First-principles data

Q: What does r2SCAN+rVV10 give for Te_Ga in zinc blende GaN in F4̄3m, #216 (1 out of 16) (remark: doubtful: the moment doesn't fit the electron count, so bands are partly filled on this k-mesh)?
A: The total spin magnetic moment of the cell is 0.720 μB and the largest atomic spin magnetic moment is 0.112 μB.

Task: estimate the PBEsol+D3(BJ) result for a neutral As vacancy (next to 2 Al and 2 In) in InGa2AlAs4 in Pmm2 (32-atom cell) (remark: doubtful: the moment doesn't fit the electron count, so bands are partly filled on this k-mesh).
Answer: total spin magnetic moment of the cell 0.675 μB and largest atomic spin magnetic moment 0.041 μB

Task: estimate the DFT (PBEsol) result for Ti_Sc (next to 6 C) in ScAl₂CNO in R3̄m, #166 (1 out of 6) (remark: doubtful).
Answer: total spin magnetic moment of the cell 0.353 μB and largest atomic spin magnetic moment 0.113 μB

Q: What does r2SCAN50 give for Ta_Hf in MnHfF₆ in Fm3̄m, #225 (1 out of 4)?
A: The total spin magnetic moment of the cell is 21 μB and the largest atomic spin magnetic moment is 4.714 μB.

Q: What does r2SCAN meta-GGA give for Ni_S⁰ in NiSO₄ in Cmcm, #63 (36-atom simulation cell) (remark: not the ground state; doubtful)?
A: The total spin magnetic moment of the cell is 14 μB.

Task: estimate the MVS result for Sn_Cd in CdSiP₂ chalcopyrite (1 out of 8) (remark: doubtful).
Answer: total spin magnetic moment of the cell 0.455 μB and largest atomic spin magnetic moment 0.064 μB

Q: What does DFT (PBEsol) give for Ni_Zn in chalcopyrite ZnSiAs₂ (1 out of 8) (remark: doubtful: the moment doesn't fit the electron count, so bands are partly filled on this k-mesh)?
A: The total spin magnetic moment of the cell is 1.179 μB and the largest atomic spin magnetic moment is 0.498 μB.

Task: estimate the ωB97X result for Sn_Sb in RbKNaSb in F4̄3m, #216 (1 out of 8).
Answer: total spin magnetic moment of the cell 1 μB and largest atomic spin magnetic moment 0.251 μB

Q: What does r2SCAN+rVV10 give for Pb substituting for Na in CsRbNa2S2 in P4mm (1 in 8)?
A: The total spin magnetic moment of the cell is 1 μB and the largest atomic spin magnetic moment is 0.249 μB.

Q: What does DFT (PBEsol) give for Co_Ta⁰ (site 2 of 2) in Ta₃NbCo₁₂ in P6̄m2, #187 (48-atom simulation cell) (remark: doubtful)?
A: The total spin magnetic moment of the cell is 3.787 μB.

Task: estimate the PBEsol+SOC result for Zn₁₃Fe₂S₆Se₉ in P1, #1 (near configuration).
Answer: total spin magnetic moment of the cell 7.997 μB, largest atomic spin magnetic moment 3.322 μB and maximum on-site orbital magnetic moment (absolute value) 0.129 μB

Task: estimate the HSE06 hybrid DFT result for Fe_Pd (site 2 of 3) in vysotskite (PdS) (1 out of 16) (remark: doubtful).
Answer: total spin magnetic moment of the cell 2 μB